LaTiB4 (space group P6/mmm) by DFT-r2SCAN -> absorption cross section per unit volume of a small sphere in water from 400 to 700 nm 14 μm²/μm³, absorption cross section per unit volume of a small sphere in water from 700 to 1350 nm 5.0 μm²/μm³